Simulation summary

ordered MgSe₀.₅Te₀.₅ [I4̄2d], -1.2% biaxial strain in the (001) plane by r2SCAN -> unit-cell parameter a 6.136 Å, lattice constant c 12.56 Å, density 3.584 g/cc, avg. NN distance r_NN 2.634 Å, shortest bond length from Se to its first coordination sphere 2.585 Å, longest Se–X distance (X = first-shell neighbor) 2.585 Å
Pd₃RhZn₄ [P4/mmm] by LDA -> average volume per atom 13.2 Å³/atom
Al₂GeO₆Zr [P3̄m1] by MACE-MPA-0 (machine-learned potential) (remark: doubtful: it relaxed to a cell whose proportions differ from the given one's by over 8%) -> enthalpy of formation -2.63 eV per atom
Sc6Pd4AlIn [I4/mmm] by PBEsol -> computed VBM–CBM gap 0.00 eV
CoNi₂Pd [P4/mmm] by LDA -> magnetic moment 0.86 μ_B/atom
BaPb₃Se₄ [Cmmm] by PET-OMAD-S (machine-learned potential) -> enthalpy of formation -0.89 eV per atom
CsBrF2 [R-3m], -1.5% biaxial strain in the (0001) plane by r2SCAN+D3(BJ) -> strain energy 1.775 meV per atom, direction-averaged in-plane stress σ_ip (positive for tension) -0.587 GPa
C₂NbTi₂ [C2/c] by r2SCAN -> λ 0.394, electron mean free path at 300 K 5.650 nm
ordered CdSe₀.₅S₀.₅ [P3m1] by SG4 -> average volume per atom 26.5 Å³/atom
AlIn₃NP₃ [Cm] by HSE06 -> computed lowest direct bandgap 0.491 eV
Hg₂Se₄TeZn₃ [R3m], +0.5% biaxial strain in the (0001) plane by HSE06 -> computed VBM–CBM gap 0.66 eV
Fr₃STe [P6̄] by rMGGAC (remark: doubtful) -> electron effective mass 0.86 m_0